Simulation summary

a single Mo adatom on Cu(100) with Pd in a quarter of its top layer | r2SCAN+rVV10 (remark: not checked against measurements; the added element's arrangement is assumed) | Ed (hopping, easiest direction) 0.451 eV | Ea (exchange mechanism, adatom with surface atom) 0.812 eV
individual Ir atom on the (0001) surface of Ru | r2SCAN+rVV10 (remark: this method missed its lab check on barriers) | Ed (hopping, easiest direction) 0.540 eV